1. clean amorphous Al2O3 surface, reaction Al* + TiF4(g) → [1 Ti in Al's place, with 1 F adsorbed]* + AlF3(g) at a top Al atom (originally bonded to 3 O), A = 1.11 nm² per surface cell: RPBE//r2SCAN+rVV10 (remark: not checked against measurements; one patch of a glass that a learned potential made) conversion reaction energy 0.09 eV
2. clean MgO(100), reaction Mg* + HfCl4(g) → [1 Hf in Mg's place, with 2 Cl adsorbed]* + MgCl2(g) at a top Mg atom (originally bonded to 5 O), A = 1.41 nm² per surface cell: ωB97M-V//r2SCAN+rVV10 (remark: not checked against measurements) conversion reaction energy -1.36 eV
3. adsorbate-free hexagonal La2O3(0001) surface, reaction La* + NbF5(g) → [1 Nb in La's place, with 2 F adsorbed]* + LaF3(g) at a top La atom (originally bonded to 6 O), A = 1.20 nm² per surface cell: ωB97M-V//r2SCAN+rVV10 (remark: not checked against measurements) conversion reaction energy -1.93 eV
4. clean amorphous HfO2 surface, reaction Hf* + NbCl5(g) → [1 Nb in Hf's place, with 1 Cl adsorbed]* + HfCl4(g) at a top Hf atom (originally bonded to 5 O), A = 1.19 nm² per surface cell: RPBE//r2SCAN+rVV10 (remark: not checked against measurements; one patch of a glass that a learned potential made) conversion reaction energy -1.26 eV
5. clean CaO(100), reaction Ca* + TiCl4(g) → [1 Ti in Ca's place, with 2 Cl adsorbed]* + CaCl2(g) at a top Ca atom (originally bonded to 5 O), A = 1.37 nm² per surface cell: RPBE//r2SCAN+rVV10 (remark: not checked against measurements) conversion reaction energy -1.98 eV
6. clean w-ZnO(10-10), reaction Zn* + GaCl3(g) → [1 Ga in Zn's place, with 1 Cl adsorbed]* + ZnCl2(g) at a top Zn atom (originally bonded to 3 O), A = 1.34 nm² per surface cell: rev-vdW-DF2//r2SCAN+rVV10 (remark: not checked against measurements) conversion reaction energy -1.27 eV
7. clean NiO(100), reaction Ni* + BF3(g) → [1 B in Ni's place, with 1 F adsorbed]* + NiF2(g) at a top Ni atom (originally bonded to 5 O), A = 1.38 nm² per surface cell: rev-vdW-DF2//r2SCAN+rVV10 (remark: not checked against measurements) conversion reaction energy 2.28 eV
8. bare (-111) surface of monoclinic ZrO2, reaction Zr* + NbCl5(g) → [1 Nb in Zr's place, with 1 Cl adsorbed]* + ZrCl4(g) at a top Zr atom (originally bonded to 6 O), A = 1.33 nm² per surface cell: RPBE//r2SCAN+rVV10 (remark: not checked against measurements) conversion reaction energy -0.74 eV
9. pristine rutile SnO2(110), reaction Sn* + 2 Al(CH3)3(g) → [2 Al in Sn's place, with 2 CH3 adsorbed]* + Sn(CH3)4(g) at a top Sn atom (originally bonded to 5 O), A = 1.29 nm² per surface cell: rev-vdW-DF2//r2SCAN+rVV10 (remark: not checked against measurements; a state may be metastable; sensitive to the slab's thickness) conversion reaction energy -7.43 eV
10. bare anatase TiO2(101) surface, reaction Ti* + TaCl5(g) → [1 Ta in Ti's place, with 1 Cl adsorbed]* + TiCl4(g) at a top Ti atom (originally bonded to 5 O), A = 1.55 nm² per surface cell: RPBE//r2SCAN+rVV10 (remark: not checked against measurements) conversion reaction energy -0.80 eV
11. clean α-Fe2O3(01-12), reaction Fe* + TiCl4(g) → [1 Ti in Fe's place, with 1 Cl adsorbed]* + FeCl3(g) at a top Fe atom (originally bonded to 5 O), A = 1.35 nm² per surface cell: rev-vdW-DF2//r2SCAN+rVV10 (remark: not checked against measurements) conversion reaction energy -0.49 eV
12. bare bixbyite In2O3(111), reaction In* + NbCl5(g) → [1 Nb in In's place, with 2 Cl adsorbed]* + InCl3(g) at a top In atom (originally bonded to 5 O), 1.78 nm² cell: r2SCAN+rVV10 (remark: not checked against measurements) conversion reaction energy -3.88 eV
13. clean bixbyite Y2O3(111), reaction Y* + BF3(g) → [1 B in Y's place]* + YF3(g) at a top Y atom (originally bonded to 5 O), A = 1.94 nm² per surface cell: RPBE//r2SCAN+rVV10 (remark: not checked against measurements) conversion reaction energy 1.76 eV
14. clean CoO(100), reaction Co* + SiCl4(g) → [1 Si in Co's place, with 2 Cl adsorbed]* + CoCl2(g) at a top Co atom (originally bonded to 5 O), A = 1.42 nm² per surface cell: r2SCAN+rVV10 (remark: not checked against measurements) conversion reaction energy -1.31 eV
15. bare β-Ga2O3(010), reaction Ga* + SiBr4(g) → [1 Si in Ga's place, with 1 Br adsorbed]* + GaBr3(g) at a top Ga atom (originally bonded to 3 O), 1.37 nm² cell: HSE06-D3(BJ)//r2SCAN+rVV10 (remark: not checked against measurements; the surface is metastable, as it has a lower form) conversion reaction energy -4.08 eV
16. a-SiO2 carrying 1.4 free OH nm⁻², reaction Si* + ZrCl4(g) → [1 Zr in Si's place]* + SiCl4(g) at a top Si atom (originally bonded to 4 O), A = 1.45 nm² per surface cell: HSE06-D3(BJ)//r2SCAN+rVV10 (remark: not checked against measurements; one patch of a glass that a learned potential made; the site is in a strained three-membered ring; the surface is metastable, as it has a lower form) conversion reaction energy 0.75 eV